According to DFT (r2SCAN), Ti6PdPt intermetallic in Pm-3 has a mean interband ε2 from 800 to 2500 nm of 57. According to r²SCAN+rVV10, Ag2BeSnSe4 (silver beryllium tin selenide) in I-4 has a hole mass (in the ab plane) of 0.93 m_e and a hole mass (along c) of 0.65 m_e.